Calculated properties

According to HSE06, a sheet of BaPb2C2O6F2 (#166) (3 layers thick) has a calculated band gap of 4.95 eV.

At the r²SCAN-L level, Hf3Ge (#1) shows a density of states within about 0.4 eV of the Fermi level of 0.844 states/eV per atom.

According to PBEsol, neutral V_{Sn} (site 2 of 2) in MgCd2Sn2Se5 (#8) (30 atoms per supercell, pure elements as reference) (remark: doubtful: it relaxed to a cell whose proportions differ from the given one's by over 8%) has a formation energy of 0.72 eV.

At the PBEsol level, a (001) slab of K2HgTe2 (#12) (8.4 Å thick) shows a calculated band gap of 1.91 eV.

According to MACE-MPA-0 (machine-learned potential), the (11-20) surface of PdAuNiSn2 (P3m1) (6.5 Å film) has a surface energy of 0.75 J/m².

According to r2SCAN, VNi2Si3 (#160) has a lattice constant a of 3.766 Å and a lattice constant c of 19.32 Å.

According to PBEsol, Zr2IrCo (#123) (remark: not the ground state) has a density of states within about 0.4 eV of the Fermi level of 0.911 states/eV per atom, a spin polarisation near the Fermi level of -1.80 % and a largest spin moment on one atom of 1.169 μB.

According to rVV10, SnZnTe2 (#186) has a volume of 34.6 Å³ per atom.

According to r2SCAN, a (110) slab of RhInBi (#216) (16.0 Å thick) has a mean distance to the nearest neighbour of 2.761 Å, a distance between the film's outermost nuclei of 14.01 Å and a shortest distance between two atoms of 2.647 Å.

According to PBEsol, neutral V_{Zr} (site 2 of 2) in Zn3Al2Zr3N8 (#8) (32 atoms per supercell, pure elements as reference) has a formation energy of 9.65 eV.

According to PBEsol, Pb_{Al} in Ta2NiAl3 (#166) (1/12 substitution) has a substitution energy of 2.61 eV.

At the HSE06 level, the (10-10) surface of PdNiF6 (R-3) (4.3 Å film) (remark: doubtful: the run may have ended in a false, metastable or unconverged electronic or spin state) shows a largest spin moment on one atom of 2.310 μB.